compound & space group & functional & result \\
\hline
orthorhombic Gd3FeO6 & Cmc21, No. 36 & r²SCAN & lowest optical phonon frequency at Γ 74 1/cm \\
monoclinic BiGe3Te6 & P21/m, No. 11 & r2SCAN+rVV10 & lowest optical phonon frequency at Γ 20 1/cm; maximum phonon frequency ω_max at the Gamma point (no NAC) 180 1/cm \\